formula	system	method	remark	¹⁷O NMR quadrupolar coupling parameter C_Q [MHz]	η$_Q$
amorphous In-Ga oxide (In:Ga = 1:2)	O atom (bonded to 1 In and 3 Ga at 1.93 to 2.15 Å), defect-free, quenched sample 4	DFT-r2SCAN	such values missed their lab check; a learned potential made the glass	1.69	0.73